First-principles data

Q: What does PBEsol on HSE06 geometries give for a N-on-B antisite complexed with an interstitial H atom in hexagonal boron nitride (at the measured lattice, charge -2, spin 1/2, about C1 symmetry, nucleus: N with 1 N at 1.35 Å and 2 B at 1.50 to 1.56 Å, part of the defect and with the most spin)?
A: The isotropic ¹⁴N hyperfine coupling a is 14.0 MHz, the axial ¹⁴N hyperfine coupling b (A∥ = a + 2b) is 25.1 MHz, the quadrupole coupling eQVzz/h of ¹⁴N is 3.66 MHz and the net spin on the atom (in its Voronoi cell) is 0.462 electrons.

Task: estimate the r2SCAN on HSE06 geometries result for C incorporated on the N sublattice complexed with Li incorporated on the Al sublattice in wurtzite aluminum nitride in P63mc, No. 186 (charge -2, spin 1/2, about C3v symmetry, nucleus: N with 3 Al at 1.82 to 1.83 Å and 1 Li at 1.99 Å, 3.33 Å from the atom with the most spin, mean of 3 alike) (remark: in a test radical the isotropic part was over 25% off the all-electron value).
Answer: isotropic ¹⁴N hyperfine coupling a 3.64 MHz and axial ¹⁴N hyperfine coupling b (A∥ = a + 2b) 1.13 MHz

Q: What does PBEsol on HSE06 geometries give for Ca incorporated on the Ga sublattice complexed with an interstitial Li atom in wurtzite gallium nitride (charge +1, spin 1/2, about Cs symmetry, nucleus: N with 4 Ga at 1.92 to 1.95 Å, 2.81 Å from the atom with the most spin, mean of 2 alike)?
A: The isotropic ¹⁴N hyperfine coupling a is 2.42 MHz, the axial ¹⁴N hyperfine coupling b (A∥ = a + 2b) is 3.65 MHz, the quadrupole coupling eQVzz/h of ¹⁴N is 0.32 MHz and the net spin on the atom (in its Voronoi cell) is 0.068 electrons.